Computed values

PBEsol run on monoclinic Hf2 Nb3 Te4 in Cm finished: mean distance from the Hf site to its 7 nearest neighbours = 2.886 Å